Calculated properties

At the PBEsol ΔSCF on r2SCAN+rVV10 geometries level, a Cl atom (bonded to W, and to Ti of the surface; one of 4 alike) of intact adsorbed WCl5 on bare TiN(100) surface (at a coverage of 0.86/nm²) (remark: not checked against measurements) shows a Cl 2p3/2 BE shift (after adding the work function of the surface without adsorbates, reference: Cl attached to H in HCl vapor) of -5.47 eV.
According to r2SCAN ΔSCF, Al on Si's site next to a vacancy of O in HfSiO4 (I41/amd) (charge +1, atom: Hf with 7 O at 2.00 to 2.26 Å, 2.3 Å from the defect) (remark: such values missed their lab check, which had only other elements; the frozen core may make Hf's shifts 10 to 20% too large) has a Hf 4f binding energy shift with respect to the pristine bulk of 0.59 eV, a Hf 4f initial-state CLS vs. defect-free bulk of 0.59 eV and a screening contribution to the Hf 4f binding-energy shift with respect to the pristine crystal of 0.00 eV.
According to CCSD(T)//ωB97X-D3(BJ), the protonolysis reaction PtF6(g) + CH3SH(g) → Pt(CH3S)F5(g) + HF(g) (remark: the same calculation in ωB97M-V missed its lab check on transition metals' reaction enthalpies; a species has a lower, rearranged form; strong spin-orbit coupling is left out; a species is a high-lying triplet, not what would really form) has a ΔH of reaction at 298 K of -283.6 kJ/mol.
According to DD-r2SCAN, the Br_O defect in c-In2O3 (μ_tot(q = +2) = 1 μB, μ_tot(q = +1) = 0 μB) (remark: such values missed their lab check) has an accepting-mode phonon energy ħΩ for charge state +2, along the +2/+1 configuration coordinate of 18 meV, a Franck–Condon relaxation energy in charge state +1 after a vertical transition from charge state +2 of 1.36 eV, a S (q = +1, from the q = +2 geometry) of 55, an accepting-mode phonon energy ħΩ for charge state +1, along the +2/+1 configuration coordinate of 22 meV and a spectral width of the emission at T = 0 K (e⁻ capture, initial q = +2) of 0.46 eV.
According to r2SCAN+rVV10//rev-vdW-DF2, SiHCl2 adsorbed on Si-terminated IrSi(011) (axes b < a < c) precovered with 8.9 Cl per nm² (1.57 nm² cell) (remark: the same calculation in rev-vdW-DF2 missed its lab check on clean surfaces; the layer rearranges into a higher form than its reference, and a lower one may exist; an adsorbed state may be short-lived) has a ΔE_f (vs. HCl(g), SiH4(g), H2(g)) of -2.18 eV and a change in adsorption energy relative to the clean surface (positive = weaker binding) of 1.45 eV.
At the HSE06 (relaxed in HSE06) level, substitutional F on the O site in amorphous Ga-Zn-O (Ga:Zn = 5:1) (O site originally coordinated by two Ga (1.90, 1.92 Å) and two Zn (2.01, 2.12 Å), Fermi level at the CBM, relative to ½F2 and ½O2) (remark: a learned potential made the glass; not checked against measurements; one site in one model; includes a lasting rearrangement of the glass) shows an energy of formation for charge state +1 of -0.36 eV.
According to transition-state theory on HSE06-D3(BJ)//r2SCAN+rVV10, the etch step (*Ge)3GeBr + HBr(g) → (*Ge)2GeBr2 + *GeH (HBr breaking the Ge-Ge back bond) on (111) surface of germanium with every outermost atom terminated by a single hydrogen atom (periodic slab with a lateral area of 1.25 nm²) (remark: r2SCAN+rVV10 missed its lab check on barriers) has a decadic logarithm of the barrier-crossing frequency per vacant site in s⁻¹ from the gas at 1 Torr and 25 °C of -26.3, a decadic logarithm of the barrier-crossing frequency per vacant site in s⁻¹ from the gas at 1 Torr and 250 °C of -13.8, a decadic logarithm of the barrier-crossing frequency per vacant site in s⁻¹ from the gas at 1 Torr and 600 °C of -7.0, a log10 of the rate constant in s⁻¹ for passage from the adsorbed state through the TS at 25 °C of -21.1, a log10 of the rate constant in s⁻¹ for passage from the adsorbed state through the TS at 250 °C of -6.7 and a log10 of the rate constant in s⁻¹ for passage from the adsorbed state through the TS at 600 °C of 0.9.
According to r2SCAN on r2SCAN+rVV10 geometries, a surface Ga atom (bonded to 3 O, and to Cl of the adsorbate; 0.3 Å below the adsorbate-free surface's top heavy atom; one of 5 alike) beside reacted TaCl5 (split into Cl4Ta (on Ga and O) and Cl (on Ga)) on bare β-Ga2O3(010) (coverage 0.73 per nm²) (remark: the surface is metastable, as it has a lower form; other products may be lower) has a Bader charge on Ga in the ground state of 1.82 e, a q_Bader(Ga) with the core hole (hole charge included) of 2.16 e and a full span of initial-state Ga 2p3/2 XPS shifts within the set of like atoms (highest − lowest) of 0.85 eV.
According to DFT (r2SCAN), an O atom (bonded to 1 Ga and 2 Zn; 2.87 Å from the defect) at interstitial H (charge -1; as a hydroxyl; nearest metals Zn at 2.5 Å, Zn at 2.8 Å, In at 2.8 Å, In at 2.8 Å and Zn at 2.8 Å) in amorphous phase of In-Ga-Zn-O with 5:1:3 cation stoichiometry (remark: such values missed their lab check; a learned potential made the glass; it may ionize in a larger cell; metals trap two of the electrons, and in HSE06 such forms are almost never as stable as charge +1; includes a lasting rearrangement of the glass) has a C_Q (e²qQ/h) of ¹⁷O of 4.73 MHz and an EFG asymmetry parameter η of 0.23.
According to r2SCAN on HSE06 geometries, the Be_Si defect in 3C-SiC (3C polytype, charge 0, spin 1, about C2v symmetry, nucleus: C with 3 Si at 1.87 Å and 1 Be at 2.11 Å, with the most spin, mean of 2 alike) has a spin density integrated over the atom's Voronoi cell of 0.436 electrons.
At the harmonic transition-state theory on optB88-vdW//rev-vdW-DF2 level, the cleavage of CH3CHCH2NCH3* into CH3CHCHNCH3* and H* on the Al/Cu-terminated (101) surface of θ-phase CuAl2 (remark: the same calculation in rev-vdW-DF2 missed its lab check on barriers; the surface itself rearranges) shows a log10(k_f/s⁻¹) at 200 °C of 3.8, a log10(k_f/s⁻¹) at 300 °C of 5.6 and a log10(k_f/s⁻¹) at 400 °C of 6.9.
At the PBEsol on r2SCAN geometries level, the La_Si defect in hexagonal Ti5Si3 (No. 193) (remark: not checked against measurements) shows a solution energy of La relative to bulk La and bulk Si of 5.29 eV.
At the LAK on r2SCAN geometries level, an O atom (bonded to 1 In, 1 Ga and 2 Zn; 3.52 Å from the defect) at interstitial H (charge -1; as a hydroxyl; nearest metals In at 2.6 Å, In at 2.6 Å, Zn at 2.8 Å, In at 2.9 Å and Zn at 3.1 Å) in amorphous phase of In-Ga-Zn-O with 2:1:2 cation stoichiometry (remark: such values missed their lab check; a learned potential made the glass; it may ionize in a larger cell; metals trap two of the electrons, and in HSE06 such forms are almost never as stable as charge +1) shows a C_Q (e²qQ/h) of ¹⁷O of -3.29 MHz.
At the HSE06 ΔSCF on r2SCAN+rVV10 geometries level, a surface O atom (bonded to 3 Hf, and to Hf of the adsorbate; 1.2 Å below the adsorbate-free surface's top heavy atom) beside the adsorbed product of the step O-Hf(NEtMe)3* + O → O-Hf(NEtMe)2(NMeCHMe)* + OH (earlier: Hf(NEtMe)4 binds at O-H and loses NEtMe as HNEtMe) on hydroxylated monoclinic HfO2 (-111) facet with 2.3 terminal OH and 2.3 μ-OH groups per nm² (at a coverage of 0.76/nm²) (remark: its lab check passed, but had no case like this; the product may have lower forms) shows an O 1s core-level binding energy (CLBE, from the surface's pre-adsorption vacuum level, aligned to one measured peak) of 535.17 eV and a binding energy offset of the oxygen 1s photoemission peak from the substrate's own peak of -0.02 eV.
At the LAK on r2SCAN geometries level, an H atom (neighbours Ga at 1.58 Å (which has 3 O), Zn at 1.67 Å (3 O); nearest O at 2.27 and 2.65 Å) at an O vacancy holding one H (charge -1; as H on metal; the missing O was bonded to 1 In, 2 Ga and 1 Zn; nearest metals Ga at 1.7 Å, Zn at 2.1 Å, In at 2.3 Å, Ga at 2.6 Å and Ga at 3.4 Å) in amorphous phase of In-Ga-Zn-O with 1:4:1 cation stoichiometry (remark: such values missed their lab check, which had only other elements; a learned potential made the glass; metals trap two of the electrons, and in HSE06 such forms are almost never as stable as charge +1; includes a lasting rearrangement of the glass) shows a ²H NMR quadrupolar coupling parameter C_Q of 0.109 MHz and an EFG asymmetry parameter η of 0.15.
At the r2SCAN+rVV10 level, perovskite BaTiO3 with 3 Nd for Ba and 3 Al for Ti in 8 formula units (one quasi-random cell, stress-free, space group P1, pseudocubic axes a ≤ b ≤ c) (remark: not checked against measurements; the cell is polar, so this may be a frozen ferroelectric's response; includes local shifts around the defects) shows an ionic polarization P_ion (nominal charges) of 7.6 μC/cm2.
At the RPBE//rev-vdW-DF2 level, N2O* → NO* + N* on Rh(111) precovered with 3.0 CH2CHCH2/nm² (simulation cell of 1.01 nm² in the surface plane) shows an E_TS − E(separately adsorbed products) of 1.93 eV, a transition-state energy relative to the gas-phase reactant of 0.80 eV and a change in transition-state energy from the clean surface, with both energies relative to the gas of 0.21 eV.
According to DFT (r2SCAN), a Zn atom (bonded to 5 O; 3.82 Å from the defect) at an O vacancy holding one H (charge -1; as H on metal; the missing O was bonded to 2 Ga and 1 Zn; nearest metals Ga at 1.5 Å, Ga at 1.6 Å, Zn at 2.0 Å, Ga at 3.5 Å and Zn at 3.5 Å) in amorphous In-Ga-Zn oxide (In:Ga:Zn = 1:3:2) (remark: not checked against measurements; a learned potential made the glass; metals trap two of the electrons, and in HSE06 such forms are almost never as stable as charge +1; without the cell's charged background, about 0.2 eV higher per unit of positive charge; with the core hole its sign may differ) has a ΔE_B(Zn 1s, initial state) with respect to the pristine-film Zn average of -0.35 eV and an initial-state contribution to the Zn 1s binding energy shift, referenced to the same atom with no defect present of -0.04 eV.
At the DFT (PBEsol) level, B migration by the interstitial mechanism in hexagonal La2O3 (P-3m1) (path: the lowest for long-range travel within one plane, charge -1) (remark: a change of spin could lower the barrier; a rival form or path lies close; the supercell may bias an open shell's anisotropy; not checked against measurements) shows a ∂E_m/∂ε_biax in the (001) plane, tensile strain positive of 2 meV/%, a lower limit over orientations of the slope of hopping barrier versus tensile strain, uniaxial loading along [100] of -54 meV/% and an upper limit over orientations of the slope of hopping barrier versus tensile strain, uniaxial loading along [100] of 51 meV/%.
At the DD-r2SCAN level, the (Ag_Zn + Ga_Zn) complex in wurtzite ZnO (No. 186) (most favourable atomic arrangement for each defect charge) (remark: not checked against measurements) shows a charge-state transition level (+1/0) referenced to the VBM of 1.16 eV, a dε(+1/0)/dP, referenced to the VBM of 0 meV/GPa and a pressure coefficient of E_C − ε(+1/0) of 15 meV/GPa.
According to PBEsol on HSE06 geometries, the (Al_Hf + N_O) complex in ordered Hf0.5Zr0.5O2 (No. 7) (polar orthorhombic phase, Hf and Zr in alternate (001) planes, charge +1, spin 1/2, on the O site with 2 Hf and 1 Zr at a mean 2.11 Å, about C1 symmetry, nucleus: Zr with 7 O at 2.04 to 2.30 Å, 3.08 Å from the atom with the most spin) (remark: the isotropic part is numerically unsure by about 3 MHz; the isotropic part lacks core polarization) has an a_iso(⁹¹Zr) of -22.1 MHz.
According to rev-vdW-DF2, the reaction Ru(dmbd)(CO)3* → Ru(CO)3* + dmbd* on Ru(10-15) precovered with 1.2 dmbd per nm² (1.69 nm² cell, dmbd: 2,3-dimethylbutadiene) (remark: this method missed its lab check on clean surfaces' barriers; the clean surface was searched harder than the layer) has a change in transition-state energy from the clean surface, with both energies relative to the gas of 0.41 eV.
According to r2SCAN+rVV10, one Ga atom on free-standing monolayer 1T-HfS2 with two S vacancies, one in each face and as close as they can be (at its deepest site) has an atom-to-midplane distance of the sheet of 2.67 angstrom, a net Bader charge of Ga of 0.26 e, a shortest Ga–S distance d_min of 2.60 angstrom and a shortest Ga–Hf distance d_min of 3.29 angstrom.
According to harmonic transition-state theory on r2SCAN+rVV10//rev-vdW-DF2, *CH3N(CH3)CH2CH2N → *CH3N(CH2)CH2CH2N + *H on the Co/Si-terminated CoSi2(110) facet (remark: the same calculation in rev-vdW-DF2 missed its lab check on barriers) has a log10(k_f/s⁻¹) at 200 °C of 4.2, a log10(k_f/s⁻¹) at 300 °C of 5.9, a log10(k_f/s⁻¹) at 400 °C of 7.1 and a log10 of the reverse rate constant in s⁻¹ at 300 °C, per site at unit coverages of 4.6.